Computed values

A neutral Pd-on-Ge antisite in Y2PdGe2 [P4/mbm] (30-atom cell) was studied in GGA-PBEsol, where its DOS near E$_{F}$ (about ±0.4 eV) equals 0.584 states/eV per atom. Within PET-OMat-S (machine-learned potential), Au3Zn7Cu [Cm] is found to have a transverse acoustic velocity v$_{T}$ in polycrystalline form of 1.438 km/s and a Debye temperature Θ$_{D}$ from the average sound velocity of 195.4 K. Co substituting for Ni in IrNi3Si4 [R3] (1 in 12) was studied in r2SCAN+rVV10, where its DOS near E$_{F}$ (about ±0.4 eV) equals 0.266 states/eV per atom. Within HSE06+D3, a nanosheet of BSe [P$\bar{3}$m1] (1-layer-thick film) is found to have a computed band gap of 3.9 eV. Within r²SCAN, a (11$\bar{2}$0) thin film of ordered Cs$_{1.5}$Rb$_{1.5}$Bi (ca. 10 Å thick, outermost cesium exchanged for sodium) is found to have an E$_{vac}$ − E$_{VBM}$ of 2.2 eV. Within GGA-PBEsol, a P-for-Te substitution (P$_\text{Te}$) in InCuSTe [Cc] (1 out of 8) is found to have a substitution energy of 0.6 eV. A neutral P-site vacancy (V$_\text{P}$) in ordered Ga$_{0.75}$Al$_{0.25}$P$_{0.25}$Sb$_{0.75}$ [Pmm2] (32-atom host supercell) was studied in HSE, where its computed electronic gap between occupied and empty levels equals 0.000 eV. Within r²SCAN, Pd$_{9}$Nb$_{2}$Y [P4/mmm] is found to have a cell length a of 3.984 Å and a unit-cell parameter c of 12.02 Å. Within r²SCAN, half-Heusler RhHfAs is found to have a ΔH$_{f}$ of -1.1 eV per atom. Within LDA, Zn$_{2}$NiFe (1 1 0) [P4/mmm] (5.5-Å-thick slab) is found to have a net magnetization of 0.6 μ_B/atom. Within HSE, Au$_{6}$SrGe (11$\bar{2}$0) [R$\bar{3}$m] (10.3-Å-thick slab) is found to have a DOS near E$_{F}$ (about ±0.2 eV) of 0.218 states/eV per atom. Within HSE, Ba$_{5}$Ge$_{2}$Bi [I4/mcm] is found to have a DOS near E$_{F}$ (about ±0.4 eV) of 0.353 states/eV per atom. Ga$_{2}$ZnAu$_{2}$La (11$\bar{2}$0) [P$\bar{3}$m1] (8.7-Å-thick slab) was studied in r2SCAN+SOC, where its surface formation energy equals 1.0 J/m². Within r²SCAN, Zn$_{2}$BaSb$_{2}$ (0 1 0) [Pnma] (6.7-Å-thick slab) is found to have a surface formation energy of 0.5 J/m². Within r²SCAN, an As-for-Sn substitution (As$_\text{Sn}$) (site 2 of 4) in ordered Sn$_{0.4}$Ge$_{0.3}$Si$_{0.3}$ [Imm2] (12.5% As-doped) (remark: doubtful: the average over energy may be far from the value at the Fermi level itself, and can even change the other way) is found to have a DOS near E$_{F}$ (about ±0.4 eV) of 0.220 states/eV per atom. Within HSE, SnK$_{2}$Br$_{4}$ (1 0 0) [C2/m] (6.2-Å-thick slab) is found to have a computed band gap of 3.5 eV. Within r2SCAN+rVV10, a Ni-for-Co substitution (Ni$_\text{Co}$) (site 3 of 3) in Al$_{6}$Co$_{5}$Ru [Cmmm] (5% Ni-doped) is found to have a DOS near E$_{F}$ (about ±0.4 eV) of 0.289 states/eV per atom. ordered In$_{0.5}$Al$_{0.5}$Sb (11$\bar{2}$0) [R3m] (11.2-Å-thick slab) was studied in PBEsol+D3 (remark: doubtful: it includes the strain energy of another functional's geometry), where its surface formation energy equals 0.7 J/m². Lu substituting for Cd in CdSe [Fm-3m] (1 in 16) was studied in GGA-PBEsol, where its DOS near E$_{F}$ (about ±0.4 eV) equals 0.068 states/eV per atom. Within HISS, Ga$_{4}$Mn$_{3}$ (0001) [R$\bar{3}$m] (19.5-Å-thick slab) (remark: doubtful) is found to have a work function Φ of 5.1 eV. A neutral Li-site vacancy (V$_\text{Li}$) in NiLuLiGe [F$\bar{4}$3m] (32-atom host supercell) was studied in HSE, where its computed largest gap near E$_{F}$ equals 0.516 eV and its computed electronic gap between occupied and empty levels equals 0.000 eV. Within r²SCAN, neutral antisite Si on the Ge sublattice (Si$_\text{Ge}$) (next to 4 Ge) in ordered Ge$_{0.75}$Si$_{0.25}$ [Cmcm] (32-atom cell, Ge-rich growth conditions) is found to have a formation enthalpy of -0.1 eV. Within GGA-PBEsol, HfZr3N [Pm-3m] is found to have a bulk elastic modulus of 148 GPa. Within HSE12+SOC, MoNb$_{4}$Ta$_{3}$ [Im$\bar{3}$m] is found to have a V/N of 18 Å3/atom. Within HSE, a neutral As vacancy (site 3 of 3) in Al7P2As5 [Imm2] (28-atom cell) is found to have a mean outward relaxation of the nearest neighbours around the defect of -0.228 Å and a maximum host-atom displacement Δr$_{max}$ of 0.579 Å. Within SevenNet-0 (machine-learned potential), La$_{3}$SeO$_{3}$ [R$\bar{3}$] is found to have a V/N of 23 Å3/atom. The (001) surface of CoPt2 [Cmcm] (7.6 Å film) was studied in LDA, where its net magnetization equals 0.8 μ_B/atom. Within HSE, a neutral Sn-site vacancy (V$_\text{Sn}$) (6-fold site) in ordered SnGe$_{1.5}$Si$_{0.5}$N$_{4}$ [R3m] (28-atom host supercell) is found to have a computed largest gap near E$_{F}$ of 0.389 eV, a cell spin magnetic moment of 4 μ_B and a largest local spin magnetic moment μ$_{spin}$ of 0.576 μ_B. A neutral Te vacancy (site 1 of 2) in Y4SnPTe2 [P2/m] (32-atom cell) was studied in GGA-PBEsol, where its DOS near E$_{F}$ (about ±0.4 eV) equals 0.422 states/eV per atom. Within r²SCAN, In$_{5}$GeSe$_{2}$S$_{2}$ [C2/m] is found to have a V/N of 23 Å3/atom. Within HSE, the (001) surface of Ca3InN3 [Cmcm] (10.0 Å film) is found to have an average nearest-neighbour interatomic distance of 2.196 Å, a film thickness measured between the outermost atomic centers of 7.949 Å and a shortest interatomic distance d$_{min}$ of 2.082 Å. Within GGA-PBEsol, the (110) surface of CaPdBi [F-43m] (4.7 Å film) is found to have a DOS near E$_{F}$ (about ±0.2 eV) of 0.763 states/eV per atom.